{"formula": "monoclinic Ga2BaGe2O8", "sg": "#15", "xc": "DFT-r2SCAN", "valence-band separation E_v1 − E_v2 [eV]": 0.00}
{"formula": "orthorhombic NpRb2CsO5", "sg": "#71", "xc": "r2SCAN shifted to the HSE06 gap + spin-orbit coupling", "long-wavelength refractive index": 1.85, "electronic part of the relative permittivity (ε_el)": 3.41, "index of refraction at 589 nm": 1.90, "zero-frequency electronic birefringence Δn(0)": 0.022, "birefringence value (Δn) at λ = 589 nm": 0.023, "V-number": 16}
{"formula": "trigonal TeS2", "sg": "#164", "xc": "r2SCAN+rVV10", "m_h (∥ ab) [m_e]": 0.58, "effective mass of holes in the c direction [m_e]": 0.50}
{"formula": "orthorhombic Pd4Ni2As3", "sg": "#38", "xc": "DFT-r2SCAN", "average volume per atom [Å^3/atom]": 14.4}
{"formula": "tetragonal Al3Au4CuLa2", "sg": "#115", "xc": "DFT-r2SCAN", "modulus of the copper nuclear quadrupole coupling e²Qq/h [MHz]": 24.6, "highest zero-field quadrupole resonance frequency of the Cu nuclei [MHz]": 12.3}
{"formula": "rhombohedral Ti2CBi", "sg": "#166", "xc": "DFT-r2SCAN", "ratio of absorption cross-section to particle volume for a small sphere suspended in water at wavelengths of 400 to 700 nm [μm²/μm³]": 16, "ratio of absorption cross-section to particle volume for a small sphere suspended in water at wavelengths of 700 to 1350 nm [μm²/μm³]": 5.5}
{"formula": "monoclinic Pd3Mg9Ba", "sg": "#12", "xc": "DFT-r2SCAN", "11 component of the elastic stiffness tensor in Voigt notation [GPa]": 113, "12 component of the elastic stiffness tensor in Voigt notation [GPa]": 22.8, "13 component of the elastic stiffness tensor in Voigt notation [GPa]": 30.1, "22 component of the elastic stiffness tensor in Voigt notation [GPa]": 67.3, "23 component of the elastic stiffness tensor in Voigt notation [GPa]": 47.5, "33 component of the elastic stiffness tensor in Voigt notation [GPa]": 86.1}
{"formula": "monoclinic Si", "sg": "#11", "xc": "DFT-r2SCAN", "valence-band separation E_v1 − E_v2 [eV]": 0.00}
{"formula": "hexagonal Sr3N", "sg": "#193", "xc": "r2SCAN+rVV10", "average volume per atom [Å^3/atom]": 37.0}
{"formula": "SbCl5", "sg": "P63/mmc", "xc": "r2SCAN+rVV10", "effective mass of electrons in the (001) plane [m_e]": 0.48, "electron effective mass along the c axis [m_e]": 0.43}
{"formula": "monoclinic Pu2KO7", "sg": "#6", "xc": "r2SCAN+U", "2p-projected electron count per O site in the occupied bands": 4.4, "DOS-weighted average of E − E_VBM over occupied O 2p states [eV]": -2.66}
{"formula": "hexagonal AgRbSe", "sg": "#194", "xc": "r2SCAN+rVV10", "average Rb Bader charge [e]": 0.78, "average Ag Bader charge [e]": 0.14, "average Se Bader charge [e]": -0.92}